Simulation summary

Formula; System; Theory; Remark; Result
underdense amorphous InGaZnO4 of density 5.24 g/cm³; "O atom (bonded to 2 In and 1 Ga; 3.21 Å from the defect) at an O vacancy with one H 4.2 Å away (charge -1; as H on metal; the missing O was bonded to 2 In and 1 Zn; the metals nearest to the vacant site are In at 1.6 Å, In at 1.8 Å, Zn at 2.2 Å, Zn at 2.6 Å and In at 3.4 Å)"; LAK on r²SCAN geometries; "such values missed their lab check; a learned potential made the glass; metals trap two of the electrons, and in HSE06 such forms are almost never as stable as charge +1"; ¹⁷O quadrupole coupling constant (C_Q) 3.48 MHz
amorphous GaZnO_x (Ga/Zn = 2/1); O atom (bonded to 2 Ga and 1 Zn at 1.82 to 1.95 Å), defect-free, quenched sample 5; DFT (r2SCAN); "such values missed their lab check; a learned potential made the glass"; "¹⁷O quadrupole coupling constant (C_Q) 5.27 MHz; quadrupolar asymmetry parameter η_Q 0.70"
amorphous InGaO_x (In/Ga = 3/1); "O atom (bonded to 2 In and 2 Ga; 2.74 Å from the defect) at an O vacancy (charge +2; the missing O was bonded to 3 In; nearest metals In at 2.4 Å, In at 2.6 Å, In at 2.8 Å, In at 2.8 Å and Ga at 2.9 Å)"; HSE06 on r²SCAN geometries; "such values missed their lab check; a learned potential made the glass"; ¹⁷O quadrupole coupling constant (C_Q) 4.51 MHz
amorphous In-Ga-Zn oxide (In:Ga:Zn = 1:3:6); O atom (bonded to 1 In, 2 Ga and 1 Zn at 1.90 to 2.24 Å), defect-free, quenched sample 5; DFT (r2SCAN); "such values missed their lab check; a learned potential made the glass"; "¹⁷O quadrupole coupling constant (C_Q) 1.92 MHz; quadrupolar asymmetry parameter η_Q 0.46"
amorphous In-Ga-Zn-O (In:Ga:Zn = 2:3:1); "O atom (bonded to 2 In, 1 Ga and 1 Zn; 3.49 Å from the defect) at an O vacancy holding one H (charge +1; as H on metal; the missing O was bonded to 2 Ga and 1 Zn; nearest metals Ga at 1.7 Å, Ga at 1.7 Å, Zn at 2.6 Å, Ga at 3.5 Å and Zn at 3.5 Å)"; DFT (r2SCAN); "such values missed their lab check; a learned potential made the glass; includes a lasting rearrangement of the glass"; "¹⁷O quadrupole coupling constant (C_Q) -0.86 MHz; quadrupolar asymmetry parameter η_Q 0.77"
amorphous InZnO_x (In/Zn = 5/1); "O atom (bonded to 3 In and 1 Zn; 3.83 Å from the defect) at an O vacancy (charge +2; the missing O was bonded to 3 In; nearest metals In at 2.2 Å, In at 2.4 Å, In at 2.7 Å, Zn at 2.9 Å and In at 3.4 Å)"; DFT (r2SCAN); "such values missed their lab check; a learned potential made the glass"; "¹⁷O quadrupole coupling constant (C_Q) 2.21 MHz; quadrupolar asymmetry parameter η_Q 0.52"
amorphous In-Ga oxide (In:Ga = 1:2); "O atom (bonded to 3 Ga; 2.79 Å from the defect) at an O vacancy holding two H (charge 0; as two H on metals; the missing O was bonded to 3 Ga; nearest metals Ga at 1.9 Å, Ga at 2.3 Å, Ga at 2.7 Å, Ga at 3.0 Å and Ga at 3.3 Å)"; DFT (r2SCAN); "such values missed their lab check; a learned potential made the glass; includes a lasting rearrangement of the glass"; "¹⁷O quadrupole coupling constant (C_Q) 5.78 MHz; quadrupolar asymmetry parameter η_Q 0.41"
amorphous In-Ga-Zn-O (In:Ga:Zn = 4:1:1); "O atom (bonded to 4 In; 2.86 Å from the defect) at an O vacancy with one H 4.0 Å away (charge -1; as H on metal; the missing O was bonded to 4 In; the metals nearest to the vacant site are In at 1.7 Å, In at 1.9 Å, In at 2.0 Å, Zn at 3.7 Å and Ga at 3.8 Å)"; DFT (r2SCAN); "such values missed their lab check; a learned potential made the glass; metals trap two of the electrons, and in HSE06 such forms are almost never as stable as charge +1; the sign means little, as η is near 1"; "¹⁷O quadrupole coupling constant (C_Q) -2.69 MHz; quadrupolar asymmetry parameter η_Q 0.95"
amorphous InGaO_x (In/Ga = 1/1); "O atom (bonded to 2 In and 1 Ga; 3.09 Å from the defect) at an O vacancy (charge +2; the missing O was bonded to 3 In; nearest metals In at 2.7 Å, In at 2.7 Å, Ga at 2.8 Å, In at 2.9 Å and In at 3.2 Å)"; LAK on r²SCAN geometries; "such values missed their lab check; a learned potential made the glass"; ¹⁷O quadrupole coupling constant (C_Q) 4.78 MHz
amorphous In-Ga-Zn-O (In:Ga:Zn = 3:2:1); "O atom (bonded to 2 In and 1 Ga; to 3 In and 1 Ga without the defect; 2.85 Å from the defect) at an O vacancy (charge +2; the missing O was bonded to 1 In, 1 Ga and 1 Zn; nearest metals In at 2.2 Å, Ga at 2.5 Å, Zn at 2.7 Å, Zn at 2.7 Å and In at 3.5 Å)"; HSE06 on r²SCAN geometries; "such values missed their lab check; a learned potential made the glass"; ¹⁷O quadrupole coupling constant (C_Q) 3.08 MHz
amorphous Ga-Zn oxide (Ga:Zn = 1:1); "O atom (bonded to 2 Ga and 1 Zn; to 2 Ga and 2 Zn without the defect; 3.06 Å from the defect) at an O vacancy holding one H (charge +1; as H on metal; the missing O was bonded to 2 Ga and 1 Zn; nearest metals Ga at 1.6 Å, Ga at 2.0 Å, Zn at 2.5 Å, Zn at 3.1 Å and Zn at 3.3 Å)"; HSE06 on r²SCAN geometries; "such values missed their lab check; a learned potential made the glass"; ¹⁷O quadrupole coupling constant (C_Q) 5.40 MHz
amorphous In-Ga-Zn oxide (In:Ga:Zn = 1:2:1); "O atom (bonded to 1 In and 2 Ga; 3.68 Å from the defect) at an O vacancy with one H 2.4 Å away (charge -1; as H on metal; the missing O was bonded to 3 Ga; the metals nearest to the vacant site are Ga at 1.4 Å, Zn at 2.0 Å, Ga at 2.3 Å, Zn at 3.0 Å and Ga at 3.2 Å)"; DFT (r2SCAN); "such values missed their lab check; a learned potential made the glass; metals trap two of the electrons, and in HSE06 such forms are almost never as stable as charge +1"; "¹⁷O quadrupole coupling constant (C_Q) 5.64 MHz; quadrupolar asymmetry parameter η_Q 0.53"